Computed values

| formula | space group | case | functional | remark | result |
|---|---|---|---|---|---|
| Ga dangling bond (backed by three N) with added OH near the interface of SiO2 on the polar faces of GaN | - | 0.7 Å into the GaN from interface 1, the Ga face, (0001), of GaN against SiO2 | TASK | one site in one model; a metastable level in HSE06; a lower structure may be missing; the defect moves or rebonds away from this site; the same calculation in HSE06 missed its lab check | E(+2/+1) − EV, with EV of GaN 2.03 eV |
| InGaZnO₄ (indium gallium zinc oxide) | P2/m, #10 | vacant Zn site adjacent to the H interstitial, Ga and Zn ordered in rows, charge -1, Cs symmetry, local vibrational mode: the 2nd highest of 3, a bend or wag of H across its bond to O | HSE06 at r2SCAN's lattice | - | ω_harm 831 cm-1 |
| Nb4N5 | I4/m | r2SCAN structure | PBEsol + Boltzmann transport with a constant mean free path | the same calculation in r2SCAN missed its lab check; so anisotropic that a polycrystal's value can lie far from the mean | initial slope dρ_H/dB of the ordinary Hall resistivity for B ∥ a at 295 K (negative if electron-like) -2.35 ×10⁻¹⁰ m³/C; low-field ordinary Hall coefficient RH at 295 K for B ∥ c -9.61 ×10⁻¹⁰ m³/C; orientationally averaged weak-field ordinary Hall coefficient at 295 K -4.77 ×10⁻¹⁰ m³/C |
| clean RuAl(110) slab | - | Zn atom (in CH3Zn; bonded to C, and to 2 Ru of the surface) of reacted ZnMe2 (split into CH3Zn (on Ru) and CH3 (on Al and Ru)), coverage 1.00 per nm² | PBEsol ΔSCF on r2SCAN+rVV10 geometries | not checked against measurements; other products may be lower | core-level Zn 2p3/2 binding-energy shift (relative to Zn bonded to 2 C in gaseous ZnMe2, after adding the adsorbate-free surface's work function) -2.97 eV |
| low quartz (silicon(IV) oxide) | - | Cr on the Si site, charge 0, spin 1, about C2 symmetry, nucleus: O with 1 Si at 1.62 Å and 1 Cr at 1.74 Å, 1.74 Å from the atom with the most spin, mean of 2 alike, the lower in isotropic coupling's size of 2 such | r2SCAN on HSE06 geometries | in a test radical the isotropic part was over 25% off the all-electron value | isotropic ¹⁷O hyperfine constant A_iso -1.54 MHz; ¹⁷O dipolar hyperfine coupling T (A∥ = a_iso + 2T) 3.25 MHz |
| surface reaction CH₃NH₂_ads → CH₂NH₂_ads + H_ads on HfN(100), Hf/N termination | - | - | RPBE//rev-vdW-DF2 | not checked against measurements; the program warned about an electronic state | reaction energy with each species adsorbed separately -0.11 eV |
| fourth transition state in the aqueous cleavage of the Si-O bond of SiF3-OSi(CH3)3 (a cluster model of a silylated oxide or low-k film) by F⁻ | - | 3 further explicit waters, etchant at 1 mol/L, associative path; at this point: Si-O breaks | ωB97M-V/SMD//B3LYP-D4 | - | Si(central)–O(leaving) Wiberg index 0.06; IAO charge on the central Si atom 2.03 e; intrinsic atomic orbital (IAO) charge of the departing oxygen -0.90 e |
| Mn in place of one Ir atom 4.6 Å below the stepped Ir(211) surface | - | - | rev-vdW-DF2 | this method missed its lab check on pure metals | energy change on replacing one Ir with Mn (free-atom Mn and solid Ir references) -4.44 eV |
| H/Si(110) at a coverage of one H on every top-layer Si atom | - | etch step (*Si)(*SiH)2SiH + H2O(g) → (*Si)(*SiH)2Si(OH) + H2(g) (H2O replacing H), 1.25 nm² cell | transition-state theory on RPBE//r2SCAN+rVV10 | r2SCAN+rVV10 missed its lab check on barriers | log10 of the reaction rate per free site in s⁻¹ from the gas phase at 1 Torr and 25 °C -27.0; log10 of the reaction rate per free site in s⁻¹ from the gas phase at 1 Torr and 250 °C -14.5; log10 of the reaction rate per free site in s⁻¹ from the gas phase at 1 Torr and 600 °C -7.7 |
| clean Si(001)-(2×1) | - | reaction AsH3(g) → AsH2* + H* (dissociative adsorption; AsH2 goes to the Si atom and H to the Sb atom) at the two atoms of one dimer (bare Si and bare Sb), 2.36 nm² cell | rev-vdW-DF2//r2SCAN+rVV10 | r2SCAN+rVV10 missed its lab check on barriers; a barrierless path may exist; a lower path may exist | transition-state energy relative to the separated reactants 0.30 eV; Ea,rev 0.97 eV |
| Ru_2 cluster on monolayer WSe₂ | - | unreacted with the surface | HSE06+D3(BJ)//r2SCAN+rVV10 | the same calculation in r2SCAN+rVV10 missed its lab check; rests on an intact structure that is metastable against reacting with the surface; the flat form isn't level | energy of the heaped or upright form less the flat-lying form 0.43 eV |
| CHCCHCHCCH adsorbed on W(110) | - | - | rev-vdW-DF2 | this method missed its lab check on binding energies | G_ads (harmonic), 10 Pa, 200 °C -7.01 eV; G_ads (harmonic), 10 Pa, 300 °C -6.67 eV; G_ads (harmonic), 10 Pa, 400 °C -6.34 eV |
| wurtzite-type AlN with indium substituted on 12.5% and yttrium on 12.5% of the cation sites | - | stress-free, one quasi-random Al36In6Y6N48 cell, single domain | r2SCAN+rVV10 | this method missed its lab check | piezoelectric strain constant d33 8.9 pm/V; piezoelectric strain constant d31 -3.9 pm/V; piezoelectric strain constant d15 -4.5 pm/V; d33,f of a substrate-clamped film along the c axis 5.84 pm/V |
| single Zn dopant replacing a host atom 1.2 Å under the Cu(110) surface | - | - | r2SCAN+rVV10 on rescaled rev-vdW-DF2 geometries | the same calculation in rev-vdW-DF2 missed its lab check on pure metals | substitution energy of Zn for Cu relative to bulk Zn and bulk Cu -0.34 eV; segregation energy relative to the equivalent site 3.7 Å below the surface (negative if this site is favored) -0.10 eV |
| monoclinic HfO₂(1̄11) hydroxylated to 2.3 bridged and 2.3 terminal OH groups/nm² | - | surface Hf atom (bonded to 6 O, and to 2 O of the adsorbate; 1.6 Å below the adsorbate-free surface's top heavy atom) beside the adsorbed product of the step O-Hf(NEtMe)3* + O3 → O-Hf(NEtMe)2(NMeCHMe-OOOH)* (earlier: Hf(NEtMe)4 binds at O-H and loses NEtMe as HNEtMe), coverage 0.76 per nm² | PBEsol ΔSCF on r2SCAN+rVV10 geometries | its lab check passed, but had no case like this; the product may have lower forms; less sure for a transition metal in a compound | hafnium 4f7/2 core-electron binding energy shift (ΔCEBE) from the same level in the substrate 0.24 eV |
| reaction SiH3* → SiH2* + H* on Si-terminated ZrSi2(021) (axes c < a < b) | - | - | harmonic transition-state theory on RPBE//rev-vdW-DF2 | - | log10 of the rate constant of the forward reaction in s⁻¹ at 200 °C 7.5; log10 of the rate constant of the forward reaction in s⁻¹ at 300 °C 8.4; log10 of the rate constant of the forward reaction in s⁻¹ at 400 °C 9.0; log₁₀(k_−1/s⁻¹), reverse step, per site with θ = 1 for each reacting adsorbate, T = 300 °C 6.7 |
| the gas-phase reaction CF3CHCHC(CF3)O → CF2CCHC(CF3)O + HF | - | - | ωB97M-V//PBE0-D3(BJ) | this method missed its lab check on main-group barriers | activation enthalpy ΔH‡ at 298 K, one step 312.4 kJ mol⁻¹ |
| the reaction Al(CH3)2Cl* → Al(CH3)Cl* + CH3* on Al/Co-terminated CoAl(110) precovered with 1.9 (EtCp) per nm² | - | 1.6 nm² cell | RPBE//rev-vdW-DF2 | - | Ea,app (from the gas-phase reactant) 0.38 eV |
| O-vacancy defect near the interface between SiO₂ and Si(111) | - | 2.2 Å into the amorphous SiO2 from interface 2, at a site bonded to 2 Si, Fermi level at the VBM of Si, against O2 molecules | DFT-HSE06 | one site in one model; probably a metastable form; not checked against measurements | E^f (q = +2) 5.85 eV; E^f (q = +1) 6.57 eV |
| an isolated pair of neutral Mg and Ba atoms | - | lowest electronic state found, spin-unrestricted | scalar-relativistic MP2 | unlike r2SCAN's | Nα − Nβ at R = 0.8 Å 2; Nα − Nβ at R = 1 Å 2; Nα − Nβ at R = 3 Å 0.00 |
| Si₀.₅Ge₀.₅(100)-(2×1):Cl surface with one Cl bonded to each dimer atom | - | one impact of a neutral 50 eV Ar atom, incident along the normal, aimed at a point 0.1 Å from the middle of the widest gap between the top atoms, on a line that passes 1.85 Å from Ge 1.2 Å below the top and 0.23 Å from Ge 2.5 Å below the top, slab at 0 K | r2SCAN molecular dynamics | not checked against measurements; the slab is thin for this impact; one trajectory, not a mean | KE of reflected Ar 3.36 eV; fraction of incident energy retained by the reflected Ar 6.7 %; θf (scattered Ar, from normal) 10 °; scattering angle of reflected Ar relative to the incident direction 170 ° |
| amorphous In-Ga-Zn-O (In:Ga:Zn = 3:1:1) | - | Ga atom (bonded to 5 O; to 4 O without the defect; 3.27 Å from the defect) at an O vacancy holding one H (charge -1; as H on metal; the missing O was bonded to 2 In and 1 Zn; nearest metals Ga at 1.1 Å, Zn at 1.8 Å, Zn at 2.0 Å, In at 3.3 Å and Zn at 3.4 Å) | DFT-r2SCAN | such values missed their lab check; a learned potential made the glass; it may ionize in a larger cell; metals trap two of the electrons, and in HSE06 such forms are almost never as stable as charge +1 | ⁷¹Ga QCC (C_Q) 24.7 MHz; electric field gradient asymmetry parameter 0.09 |
| loss of Br⁻ from POBr₂ on gas-phase electron attachment to leave neutral POBr | - | - | ωB97M-V//ωB97X-D3(BJ) | not checked against measurements | thermochemical threshold at 0 K -2.29 eV |
| isolated F⁰–Hf⁰ atom pair | - | lowest electronic state found, relative to the separate atoms | scalar-relativistic LDA | not checked against measurements; lacks spin-orbit coupling, which matters here | interaction energy at a separation of 0.8 Å 156.8 eV; interaction energy at a separation of 0.9 Å 90.11 eV; interaction energy at a separation of 1 Å 51.86 eV; interaction energy at a separation of 1.1 Å 28.35 eV; interaction energy at a separation of 1.2 Å 13.59 eV; interaction energy at a separation of 1.3 Å 4.247 eV |
| amorphous In-Ga-Zn oxide (In:Ga:Zn = 5:1:3) | - | In atom (neighbours O at 2.07, 2.10, 2.15, 2.16 and 2.17 Å; nearest metal Zn at 2.97 Å; 5.2 Å from the defect) at an O vacancy (charge +1; the missing O was bonded to 2 In and 2 Zn; nearest metals Zn at 2.0 Å, Zn at 2.0 Å, In at 2.5 Å, In at 2.7 Å and Zn at 2.8 Å) | LAK on r2SCAN geometries | not checked against measurements; a learned potential made the glass; it may ionize in a larger cell; the isotropic part lacks core polarization; this form is never the stable one in HSE06 | ¹¹⁵In isotropic hyperfine coupling constant 85.0 MHz; A_min(¹¹⁵In) (hyperfine principal value of smallest magnitude) 82.0 MHz; ¹¹⁵In hyperfine coupling tensor principal component (intermediate in magnitude) 83.0 MHz; ¹¹⁵In hyperfine interaction along the principal axis of strongest coupling 89.0 MHz |
| the gas-phase dissociative electron attachment e⁻ + iPrOH → CH3CH(CH2)OH⁻ + H | - | parent molecule: isopropanol | ωB97M-V//ωB97X-D3(BJ) | not checked against measurements | thermochemical threshold at 0 K 3.69 eV |
| MgO (magnesium monoxide) | Fm3̄m, #225 | slip by 1/2[11̄0] on the (110) plane, under 2% tensile biaxial strain in the plane | DFT-r2SCAN | not checked against measurements | unstable SFE with out-of-plane relaxation only 935 mJ/m²; fraction of the full slip at which the generalized stacking fault energy peaks, relaxed only along the normal 0.5; maximum restoring stress, relaxation along the plane normal only 12.18 GPa |
| thermal ALD of TiAl on Al-terminated γ-TiAl(110) from Ti(N(CH3)2)2Cl2, then Al(CH3)3 | - | doses: 10 Pa for 2 s then 100 Pa for 10 s, with 5 s purges | a mean-field microkinetic model on rev-vdW-DF2 (worse than guessing on published processes) | this model missed its lab check; growth from the precursor alone may be false; the model has no sink for the precursor's carbon, so any that stays limits growth; saturation is unsure, as dense layers rebuild the surface; no growth of TiAl, with solid TiC favoured; that may be false, as this functional puts deposition too far uphill; not yet steady | net Al GPC at 300 °C 0.00 atoms/nm²; net Ti GPC at 300 °C 0.00 atoms/nm² |
| an isolated pair of neutral Cd and W atoms | - | lowest electronic state found, head-on collision, by centre-of-mass energy | scalar-relativistic PBE0 | not checked against measurements; lacks spin-orbit coupling, which matters here | apsis of the collision at 1 eV 2.259 Å; apsis of the collision at 3 eV 2.078 Å; apsis of the collision at 10 eV 1.810 Å; apsis of the collision at 30 eV 1.526 Å; apsis of the collision at 100 eV 1.222 Å |
| reaction TaCp(NH)(CO)* → TaCp(CO)* + NH* on N-terminated ε-TaN(10-11) | - | - | rev-vdW-DF2 | this method missed its lab check; the saddle has no imaginary mode on a rigid slab; the barrier may be too low, as DFT didn't follow the whole path | transition-state energy relative to the adsorbed reactant 0.38 eV |
| decomposition IrCl(CO)* → Ir(CO)* + Cl* over Si-terminated IrSi(011), indexed with b < a < c | - | - | rev-vdW-DF2 | this method missed its lab check | transition-state energy relative to the adsorbed reactant 0.42 eV |
| gaseous TiClI | - | name: chloroiodotitanium | r2SCAN-D4//ωB97X-D3(BJ) | not checked against measurements | IP_ad 7.76 eV |